formula	space group	system	method	result
RhNi3Al4 (110) surface	P4/mmm, no. 123	t_film = 8.2 Å	DFT-r2SCAN	electronic DOS in a window of about ±0.2 eV centered on the Fermi energy 0.512 states/eV per atom
Ru3CoNi2 (010) surface	Cm, no. 8	t_film = 6.5 Å	DFT-PBEsol	surface energy σ 3.10 J/m²